Calculated properties

Calculations on the reaction Se-Se + H2O → Se-OH + H-Se of one molecule with one Se-Se bond in As2Se3 (amorphous) (at one 2.31 Å bond picked as typical, with the attacked Se bonded to 1 Se and 1 As, and the leaving Se to 1 Se and 1 As at an angle of 103° to the bond, in the product) with r2SCAN+rVV10 (remark: a learned potential made the glass) yield a d(Se_attacked–Se_leaving) of 3.62 Å, a separation between the Se under attack and the incoming molecule's O of 1.82 Å, an interatomic distance between the reacting molecule's O and the migrating H of 2.63 Å and a d(Se_leaving–H_transferred) of 1.53 Å.